Hf$_{0.5}$Zr$_{0.5}$O$_2$ with the antipolar Pbca structure, -2% biaxial strain relative to the polar phase's (111) plane, lowest-energy orientation for this phase, one Hf$_{16}$Zr$_{16}$O$_{64}$ SQS cell by DFT-LDA (remark: not checked against measurements) -> energy referenced to the polar Pca21 film -21.4 meV per formula unit
Si-doped t-Hf$_{0.5}$Zr$_{0.5}$O$_2$ (P42/nmc, 6.25% Si on cation sites), -2% biaxial strain relative to the polar phase's (001) plane, lowest-energy orientation for this phase, one Hf$_{15}$Zr$_{15}$Si$_2$O$_{64}$ SQS cell by HSE06 on r2SCAN+rVV10 geometries (remark: the same calculation in r2SCAN+rVV10 missed its lab check; the tetragonal cell is distorted, and is tetragonal only on average) -> energy referenced to the polar Pca21 film -49.4 meV per formula unit
HfO$_2$:Ti (Pca2₁, Ti on 6.25% of cation sites), -3% biaxial strain relative to the polar phase's (001) plane, lowest-energy orientation for this phase, one Hf$_{30}$Ti$_2$O$_{64}$ SQS cell by r2SCAN+rVV10 (remark: not checked against measurements) -> energy referenced to the polar Pca21 film -64.3 meV per formula unit
antipolar orthorhombic (Pbca) HfO2 with Ca on 3.12% of the cation sites and compensating vacancies on 1.56% of the O sites, clamped to the polar phase's (111) plane at -3% biaxial strain, in its own lowest orientation, one quasi-random Hf31CaO63 cell by r2SCAN+rVV10 (remark: not checked against measurements) -> energy referenced to the polar Pca21 film -29.0 meV per formula unit
monoclinic (P21/c) HfO2 with Si on 6.25% of the cation sites, clamped to the polar phase's (001) plane at -2% biaxial strain, in its own lowest orientation, one quasi-random Hf30Si2O64 cell by r2SCAN meta-GGA (remark: not checked against measurements) -> energy referenced to the polar Pca21 film -43.4 meV per formula unit
noncentrosymmetric orthorhombic Pca2₁ polymorph of ZrO$_2$, polar-phase (111) in-plane lattice, ε$_∥$ = +1%, this phase in its lowest-energy epitaxial orientation by DFT (PBEsol) (remark: not checked against measurements) -> energy referenced to the polar Pca21 film 0.0 meV per formula unit
Sr-doped tetragonal (P42/nmc) ZrO$_2$ with Sr on 3.12% of cation sites and compensating vacancies on 1.56% of O sites, +2% biaxial strain relative to the polar phase's (111) plane, lowest-energy orientation for this phase, one Zr$_{31}$SrO$_{63}$ SQS cell by r2SCAN meta-GGA (remark: the same calculation in r2SCAN+rVV10 missed its lab check; the tetragonal cell is distorted, and is tetragonal only on average) -> energy referenced to the polar Pca21 film 6.5 meV per formula unit
noncentrosymmetric orthorhombic Pca2₁ polymorph of HfO$_2$, polar-phase (111) in-plane lattice, ε$_∥$ = 0%, this phase in its lowest-energy epitaxial orientation by r2SCAN meta-GGA (remark: not checked against measurements) -> energy referenced to the polar Pca21 film 0.0 meV per formula unit
HfO$_2$:Al (Pca2₁, 6.25% cation-site substitution, 1.56% of O sites vacant for charge balance), +1% biaxial strain relative to the polar phase's (111) plane, lowest-energy orientation for this phase, one Hf$_{30}$Al$_2$O$_{63}$ SQS cell by r2SCAN meta-GGA (remark: not checked against measurements) -> energy referenced to the polar Pca21 film 0.0 meV per formula unit
antipolar orthorhombic (Pbca) ZrO2 with Y on 6.25% of the cation sites and compensating vacancies on 1.56% of the O sites, clamped to the polar phase's (111) plane at +1% biaxial strain, in its own lowest orientation, one quasi-random Zr30Y2O63 cell by r2SCAN meta-GGA (remark: not checked against measurements) -> energy referenced to the polar Pca21 film -3.0 meV per formula unit
antipolar orthorhombic (Pbca) HfO2 with Ce on 6.25% of the cation sites, clamped to the polar phase's (001) plane at +2% biaxial strain, in its own lowest orientation, one quasi-random Hf30Ce2O64 cell by r2SCAN+rVV10 (remark: not checked against measurements) -> energy referenced to the polar Pca21 film -20.8 meV per formula unit
ZrO$_2$:Ca (Pca2₁, 3.12% cation-site substitution, 1.56% of O sites vacant for charge balance), 0% biaxial strain relative to the polar phase's (001) plane, lowest-energy orientation for this phase, one Zr$_{31}$CaO$_{63}$ SQS cell by HSE06 on r2SCAN+rVV10 geometries (remark: not checked against measurements) -> energy referenced to the polar Pca21 film 0.0 meV per formula unit
cerium-doped Hf$_{0.5}$Zr$_{0.5}$O$_2$, monoclinic P21/c polymorph, 6.25% cation-site doping, -1% biaxial strain relative to the polar phase's (001) plane, lowest-energy orientation for this phase, one Hf$_{15}$Zr$_{15}$Ce$_2$O$_{64}$ SQS cell by HSE06 on r2SCAN+rVV10 geometries (remark: not checked against measurements) -> energy referenced to the polar Pca21 film -39.5 meV per formula unit
Ge-doped t-Hf$_{0.5}$Zr$_{0.5}$O$_2$ (P42/nmc, 6.25% Ge on cation sites), -1% biaxial strain relative to the polar phase's (001) plane, lowest-energy orientation for this phase, one Hf$_{15}$Zr$_{15}$Ge$_2$O$_{64}$ SQS cell by DFT (PBEsol) (remark: the same calculation in r2SCAN+rVV10 missed its lab check) -> energy referenced to the polar Pca21 film 8.6 meV per formula unit
Hf$_{0.5}$Zr$_{0.5}$O$_2$:Mg (Pca2₁, 3.12% cation-site substitution, 1.56% of O sites vacant for charge balance), -3% biaxial strain relative to the polar phase's (111) plane, lowest-energy orientation for this phase, one Zr$_{16}$Hf$_{15}$MgO$_{63}$ SQS cell by DFT-LDA (remark: not checked against measurements) -> energy referenced to the polar Pca21 film 0.0 meV per formula unit
Ba-substituted m-phase HfO$_2$ (P21/c) with a Ba cation fraction of 3.12% and a compensating O-vacancy fraction of 1.56%, -2% biaxial strain relative to the polar phase's (111) plane, lowest-energy orientation for this phase, one Hf$_{31}$BaO$_{63}$ SQS cell by DFT-LDA (remark: not checked against measurements; the monoclinic phase is strongly distorted) -> energy referenced to the polar Pca21 film 29.5 meV per formula unit
Y-doped tetragonal (P42/nmc) Hf$_{0.5}$Zr$_{0.5}$O$_2$ with Y on 6.25% of cation sites and compensating vacancies on 1.56% of O sites, -2% biaxial strain relative to the polar phase's (001) plane, lowest-energy orientation for this phase, one Hf$_{15}$Zr$_{15}$Y$_2$O$_{63}$ SQS cell by r2SCAN+rVV10 (remark: this method missed its lab check) -> energy referenced to the polar Pca21 film 9.7 meV per formula unit
ZrO$_2$:Ti (Pca2₁, Ti on 6.25% of cation sites), -1% biaxial strain relative to the polar phase's (111) plane, lowest-energy orientation for this phase, one Zr$_{30}$Ti$_2$O$_{64}$ SQS cell by DFT (PBEsol) (remark: not checked against measurements) -> energy referenced to the polar Pca21 film 0.0 meV per formula unit
polar orthorhombic (Pca21) ZrO2 with Mg on 3.12% of the cation sites and compensating vacancies on 1.56% of the O sites, clamped to the polar phase's (111) plane at +3% biaxial strain, in its own lowest orientation, one quasi-random Zr31MgO63 cell by DFT-LDA (remark: not checked against measurements; the polar phase is strongly distorted; the best-oriented polar phase is strongly distorted) -> energy referenced to the polar Pca21 film 0.0 meV per formula unit
antipolar orthorhombic (Pbca) ZrO2 with Sc on 6.25% of the cation sites and compensating vacancies on 1.56% of the O sites, clamped to the polar phase's (001) plane at -1% biaxial strain, in its own lowest orientation, one quasi-random Zr30Sc2O63 cell by r2SCAN+rVV10 (remark: not checked against measurements) -> energy referenced to the polar Pca21 film -15.2 meV per formula unit
Ba-doped tetragonal (P42/nmc) ZrO$_2$ with Ba on 3.12% of cation sites and compensating vacancies on 1.56% of O sites, -2% biaxial strain relative to the polar phase's (001) plane, lowest-energy orientation for this phase, one Zr$_{31}$BaO$_{63}$ SQS cell by r2SCAN+rVV10 (remark: this method missed its lab check) -> energy referenced to the polar Pca21 film 26.8 meV per formula unit
La-doped tetragonal (P42/nmc) Hf$_{0.5}$Zr$_{0.5}$O$_2$ with La on 6.25% of cation sites and compensating vacancies on 1.56% of O sites, -2% biaxial strain relative to the polar phase's (001) plane, lowest-energy orientation for this phase, one Hf$_{15}$Zr$_{15}$La$_2$O$_{63}$ SQS cell by DFT-LDA (remark: the same calculation in r2SCAN+rVV10 missed its lab check) -> energy referenced to the polar Pca21 film -0.2 meV per formula unit
HfO$_2$:Sr (Pca2₁, 3.12% cation-site substitution, 1.56% of O sites vacant for charge balance), -2% biaxial strain relative to the polar phase's (001) plane, lowest-energy orientation for this phase, one Hf$_{31}$SrO$_{63}$ SQS cell by HSE06 on r2SCAN+rVV10 geometries (remark: not checked against measurements) -> energy referenced to the polar Pca21 film -34.3 meV per formula unit
antipolar orthorhombic (Pbca) HfO2 with uncompensated vacancies on 3.12% of the O sites, clamped to the polar phase's (001) plane at 0% biaxial strain, in its own lowest orientation, Hf32O62 cell by HSE06 on r2SCAN+rVV10 geometries (remark: not checked against measurements) -> energy referenced to the polar Pca21 film -13.2 meV per formula unit
Gd-substituted m-phase Hf$_{0.5}$Zr$_{0.5}$O$_2$ (P21/c) with a Gd cation fraction of 6.25% and a compensating O-vacancy fraction of 1.56%, +2% biaxial strain relative to the polar phase's (111) plane, lowest-energy orientation for this phase, one Hf$_{15}$Zr$_{15}$Gd$_2$O$_{63}$ SQS cell by r2SCAN+rVV10 (remark: not checked against measurements) -> energy referenced to the polar Pca21 film 3.4 meV per formula unit
Ga-substituted m-phase Hf$_{0.5}$Zr$_{0.5}$O$_2$ (P21/c) with a Ga cation fraction of 6.25% and a compensating O-vacancy fraction of 1.56%, -1% biaxial strain relative to the polar phase's (111) plane, lowest-energy orientation for this phase, one Hf$_{15}$Zr$_{15}$Ga$_2$O$_{63}$ SQS cell by r2SCAN meta-GGA (remark: not checked against measurements; the monoclinic phase is strongly distorted) -> energy referenced to the polar Pca21 film -9.3 meV per formula unit
ZrO$_2$ in the antipolar Pbca structure with a cation-site Ge doping level of 6.25%, -2% biaxial strain relative to the polar phase's (001) plane, lowest-energy orientation for this phase, one Zr$_{30}$Ge$_2$O$_{64}$ SQS cell by r2SCAN meta-GGA (remark: not checked against measurements) -> energy referenced to the polar Pca21 film 1.0 meV per formula unit
ZrO$_2$:Al (Pca2₁, 6.25% cation-site substitution, 1.56% of O sites vacant for charge balance), 0% biaxial strain relative to the polar phase's (111) plane, lowest-energy orientation for this phase, one Zr$_{30}$Al$_2$O$_{63}$ SQS cell by DFT (PBEsol) (remark: not checked against measurements) -> energy referenced to the polar Pca21 film 0.0 meV per formula unit
ZrO$_2$ in the antipolar Pbca structure with a cation-site Si doping level of 6.25%, -2% biaxial strain relative to the polar phase's (001) plane, lowest-energy orientation for this phase, one Zr$_{30}$Si$_2$O$_{64}$ SQS cell by r2SCAN meta-GGA (remark: not checked against measurements) -> energy referenced to the polar Pca21 film 6.4 meV per formula unit
monoclinic (P21/c) HfO2 with Mg on 3.12% of the cation sites and compensating vacancies on 1.56% of the O sites, clamped to the polar phase's (001) plane at -1% biaxial strain, in its own lowest orientation, one quasi-random Hf31MgO63 cell by DFT-LDA (remark: not checked against measurements) -> energy referenced to the polar Pca21 film -39.4 meV per formula unit
ZrO$_2$:Gd (Pca2₁, 6.25% cation-site substitution, 1.56% of O sites vacant for charge balance), -1% biaxial strain relative to the polar phase's (001) plane, lowest-energy orientation for this phase, one Zr$_{30}$Gd$_2$O$_{63}$ SQS cell by DFT (PBEsol) (remark: not checked against measurements) -> energy referenced to the polar Pca21 film 0.0 meV per formula unit
monoclinic (P21/c) Hf0.5Zr0.5O2 with Sc on 6.25% of the cation sites and compensating vacancies on 1.56% of the O sites, clamped to the polar phase's (111) plane at -1% biaxial strain, in its own lowest orientation, one quasi-random Hf15Zr15Sc2O63 cell by r2SCAN+rVV10 (remark: not checked against measurements; the monoclinic phase is strongly distorted) -> energy referenced to the polar Pca21 film 27.3 meV per formula unit